Simulation summary

Sr$_{6}$YCrB$_{6}$O$_{18}$ (space group R$\bar{3}$); r2SCAN+U; elastic shear modulus: 49.2 GPa; modulus of elasticity: 125 GPa; Poisson's ratio: 0.27; density: 4.31 g/cm³; bulk modulus B: 89.0 GPa; universal anisotropy index A^U: 0.20
Rh$_{3}$MgSc$_{4}$ (space group P4/mmm); r2SCAN; elastic shear modulus: 34.9 GPa; modulus of elasticity: 94.8 GPa; Poisson's ratio: 0.36; density: 6.01 g/cm³; bulk modulus B: 113 GPa; universal anisotropy index A^U: 0.76
YRhAl11 (space group C2/m); r2SCAN; elastic shear modulus: 42.9 GPa; modulus of elasticity: 112 GPa; Poisson's ratio: 0.31; density: 3.75 g/cm³; bulk modulus B: 98.0 GPa; universal anisotropy index A^U: 0.53
TiMgAg$_{2}$S$_{4}$ (space group I$\bar{4}$); r2SCAN; elastic shear modulus: 12.8 GPa; modulus of elasticity: 35.9 GPa; Poisson's ratio: 0.40; density: 3.80 g/cm³; bulk modulus B: 60.0 GPa; universal anisotropy index A^U: 0.39
Y4Sb3As (space group Cmmm); r2SCAN+rVV10; elastic shear modulus: 44.4 GPa; modulus of elasticity: 110 GPa; Poisson's ratio: 0.24; density: 5.85 g/cm³; bulk modulus B: 69.4 GPa; universal anisotropy index A^U: 0.92
OsSm$_{2}$LiO$_{6}$ (space group P2$_{1}$/c); r2SCAN; elastic shear modulus: 63.9 GPa; modulus of elasticity: 165 GPa; Poisson's ratio: 0.29; density: 8.33 g/cm³; bulk modulus B: 132 GPa; universal anisotropy index A^U: 0.33
NbHf$_{4}$N$_{4}$ (space group I4/m); r2SCAN; elastic shear modulus: 152 GPa; modulus of elasticity: 380 GPa; Poisson's ratio: 0.25; density: 12.7 g/cm³; bulk modulus B: 254 GPa; universal anisotropy index A^U: 0.11
Cu$_{2}$BaSiSeS$_{3}$ (space group P1); r2SCAN; elastic shear modulus: 17.1 GPa; modulus of elasticity: 45.2 GPa; Poisson's ratio: 0.32; density: 4.23 g/cm³; bulk modulus B: 37.6 GPa; universal anisotropy index A^U: 1.4
AlGaAuNb (space group Pmmm); r2SCAN; elastic shear modulus: 67.7 GPa; modulus of elasticity: 177 GPa; Poisson's ratio: 0.31; density: 9.94 g/cm³; bulk modulus B: 154 GPa; universal anisotropy index A^U: 0.34
cotunnite-type PbBr2 (space group Pnma); r2SCAN+rVV10; elastic shear modulus: 9.8 GPa; modulus of elasticity: 26.3 GPa; Poisson's ratio: 0.34; density: 6.73 g/cm³; bulk modulus B: 26.5 GPa; universal anisotropy index A^U: 2.7 [lab value: density 6.66 g/cm³]
Sr4NiO6 (space group R-3c); r2SCAN+U; elastic shear modulus: 59.4 GPa; modulus of elasticity: 149 GPa; Poisson's ratio: 0.26; density: 5.36 g/cm³; bulk modulus B: 102 GPa; universal anisotropy index A^U: 0.12
Tl3BrF2 (space group P21/m); r2SCAN+rVV10; elastic shear modulus: 5.5 GPa; modulus of elasticity: 15.0 GPa; Poisson's ratio: 0.37; density: 7.87 g/cm³; bulk modulus B: 18.8 GPa; universal anisotropy index A^U: 1.1
AlPdTi$_{6}$ (space group C2/m); r2SCAN; elastic shear modulus: 47.6 GPa; modulus of elasticity: 125 GPa; Poisson's ratio: 0.32; density: 5.29 g/cm³; bulk modulus B: 115 GPa; universal anisotropy index A^U: 0.39
In$_{8}$AuAg$_{3}$ (space group Pm$\bar{3}$m); r2SCAN; elastic shear modulus: 19.3 GPa; modulus of elasticity: 52.0 GPa; Poisson's ratio: 0.35; density: 8.28 g/cm³; bulk modulus B: 57.4 GPa; universal anisotropy index A^U: 0.27
Y$_{6}$Ge$_{2}$PS$_{3}$ (space group C2/m); r2SCAN; elastic shear modulus: 56.2 GPa; modulus of elasticity: 137 GPa; Poisson's ratio: 0.22; density: 4.82 g/cm³; bulk modulus B: 81.3 GPa; universal anisotropy index A^U: 0.39
SnBa$_{3}$O$_{5}$ (space group I4/mcm); r2SCAN; elastic shear modulus: 35.5 GPa; modulus of elasticity: 90.8 GPa; Poisson's ratio: 0.28; density: 6.10 g/cm³; bulk modulus B: 67.1 GPa; universal anisotropy index A^U: 0.35